Computed values

* YScAuAg [F-43m, cubic]: vdW-DF3-opt1 lowest optical phonon at the zone centre (negative if imaginary) 58.83 cm⁻¹
* InGaAl2N4 [C2/m, monoclinic], at 8 GPa: r2SCAN meta-GGA lowest optical phonon at the zone centre (negative if imaginary) 157.4 cm⁻¹
* HfIr3 [Pm-3m]: DFT-LDA lowest optical phonon at the zone centre (negative if imaginary) 136.1 cm⁻¹
* Pd2S2IBr3 [Pm, monoclinic]: r2SCAN+rVV10 lowest optical phonon at the zone centre (negative if imaginary) -98.28 cm⁻¹